DD-r2SCANH with spin-orbit coupling run on orthorhombic AlHg₂PSe₂ (Imm2, orthorhombic) finished: DD-r²SCANH direct–fundamental gap difference Eg,dir − Eg = 0.00 eV
DD-r2SCANH with spin-orbit coupling run on brannerite-type V₂ZnO₆ finished: DD-r²SCANH direct–fundamental gap difference Eg,dir − Eg = 0.05 eV
DD-r2SCANH with spin-orbit coupling run on cubic Tl₂TeCl₆ (Fm-3m, cubic) finished: DD-r²SCANH direct–fundamental gap difference Eg,dir − Eg = 0.27 eV
DD-r2SCANH with spin-orbit coupling run on KAs4O6Cl (P6/mmm) finished: DD-r²SCANH direct–fundamental gap difference Eg,dir − Eg = 0.14 eV
DD-r2SCANH with spin-orbit coupling run on orthorhombic SnSrO₃ (Pnma, orthorhombic) finished: DD-r²SCANH direct–fundamental gap difference Eg,dir − Eg = 0.04 eV
DD-r2SCANH with spin-orbit coupling run on tetragonal PdK₃H₃ (P4/mbm, tetragonal) finished: DD-r²SCANH direct–fundamental gap difference Eg,dir − Eg = 0.00 eV
DD-r2SCANH with spin-orbit coupling run on trigonal ZnLi₂Se₂ (P3m1, trigonal) finished: DD-r²SCANH direct–fundamental gap difference Eg,dir − Eg = 0.00 eV
DD-r2SCANH with spin-orbit coupling run on monoclinic KSiPTe (Cc, monoclinic) finished: DD-r²SCANH direct–fundamental gap difference Eg,dir − Eg = 0.14 eV
DD-r2SCANH with spin-orbit coupling run on hexagonal SnKP (P6₃mc, hexagonal) finished: DD-r²SCANH direct–fundamental gap difference Eg,dir − Eg = 0.13 eV
DD-r2SCANH with spin-orbit coupling run on monoclinic CuNaCO₃ (P2₁/m, monoclinic) finished: DD-r²SCANH direct–fundamental gap difference Eg,dir − Eg = 0.00 eV
DD-r2SCANH with spin-orbit coupling run on monoclinic ZrMgLa₂O₆ (P2₁/c, monoclinic) finished: DD-r²SCANH direct–fundamental gap difference Eg,dir − Eg = 0.00 eV
DD-r2SCANH run on monoclinic Ca₂LiSiN₃ (C2/c, monoclinic) finished: DD-r²SCANH direct–fundamental gap difference Eg,dir − Eg = 0.04 eV
DD-r2SCANH run on LiNbO3-type TiMgO₃ (R3c, rhombohedral) finished: DD-r²SCANH direct–fundamental gap difference Eg,dir − Eg = 0.20 eV
DD-r2SCANH with spin-orbit coupling run on monoclinic In₂MgSi₂O₈ (P2₁/c, monoclinic) finished: DD-r²SCANH direct–fundamental gap difference Eg,dir − Eg = 0.00 eV
DD-r2SCANH run on Li5VSi2O9 (P1) finished: DD-r²SCANH direct–fundamental gap difference Eg,dir − Eg = 0.10 eV
DD-r2SCANH with spin-orbit coupling run on trigonal Nb₃TlNa₂O₉ (P3c1, trigonal) finished: DD-r²SCANH direct–fundamental gap difference Eg,dir − Eg = 0.29 eV